Calculated properties

When bond cleavage in adsorbed Al(CH2CHCH2)(N(CH3)2) yielding the adsorbates Al(CH2CHCH2) and N(CH3)2 on aluminum-terminated Ni2Al3(10-11) is calculated with optB88-vdW//rev-vdW-DF2 (remark: this method puts whole depositions too far uphill), the reaction energy (each species adsorbed separately) is 0.25 eV.

When the etch step (*Si)2(*SiF)CF + F(g) → (*Si)2CF2 + *SiF• (F• breaking the C-Si dimer bond, from the C side; C in place of the reacting Si atom) on (2×1)-reconstructed Si(100) carrying one F on every dimer atom (lateral cell area of 1.18 nm²) is calculated with r2SCAN+rVV10 (remark: not checked against measurements; other bonds change too), the reaction energy (from the separated reactants to the product) is -4.59 eV.

When the reaction AlCpCl* → AlCl* + (Cp)* on Al/Ru-terminated RuAl(110) is calculated with rev-vdW-DF2 (remark: this method puts whole depositions too far uphill; an adsorbate's ring lies on the surface, and has nearly left its metal), the reaction energy (each species adsorbed separately) is -0.31 eV.

We ran r2SCAN+rVV10//rev-vdW-DF2 on the dissociation of adsorbed BHF into adsorbed BF and H on Ir(100) (remark: not checked against measurements) and found that its reaction energy (each species adsorbed separately) is -1.91 eV.

When the reaction O-InEt2* + NH3 → O-InEt(NH2)* + C2H6 (co-reactant's ligand exchange; following O-H* + InEt3 → O-InEt2* + C2H6; the grafted In is bonded to one O and one OH of the surface) on α-cristobalite SiO2(101) at a hydroxyl coverage of 4.9 nm⁻² (one OH per silanol Si) (periodic cell with a 1.63 nm² cross section) is calculated with RPBE//r2SCAN+rVV10 (remark: not checked against measurements), the reaction energy (from the separated reactants to the separated products) is -0.81 eV, the reaction energy (from the separated reactants to the separated products, at the best site found) is -0.81 eV, the reaction energy (from the separated reactants to the adsorbed products, before desorption) is -0.62 eV and the desorption energy of the gaseous product is -0.19 eV.

When the etch step (*Ge)(*GeH)2Ge• + Cl2(g) → (*Ge)(*GeH)2GeCl + Cl(g) (the dangling bond taking Cl from Cl2) on Ge(110), with one H on each top Ge atom (1.36 nm² cell) is calculated with r2SCAN+rVV10 (remark: not checked against measurements; other bonds change too; without the halogen atom's spin-orbit coupling), the reaction energy (from the separated reactants to the separated products) is -1.24 eV and the reaction energy (from the separated reactants to the adsorbed products, before desorption) is -2.79 eV.

We ran r2SCAN+rVV10 on the etch step *Zn + *SH + HCl(g) → *Zn-Cl + H2S(g) (HCl turning SH into H2S) on cubic (zinc-blende) ZnS(110) with one H2S per top Zn, 1/3 dissociated as SH + H (lateral cell area of 1.22 nm²) (remark: not checked against measurements; the product is barely a minimum; the reference surface relaxed to a lower form) and found that its reaction energy (from the separated reactants to the adsorbed products, before desorption) is 0.03 eV.

We ran rev-vdW-DF2//r2SCAN+rVV10 on the reaction Br* + H* → HBr (ligand's removal by adsorbed hydrogen; following HBr → Br* + H*) on Ta(110) surface, no adsorbates or surface termination groups (1.23 nm² slab cell) (remark: not checked against measurements) and found that its reaction energy (to the separated products) is 3.62 eV.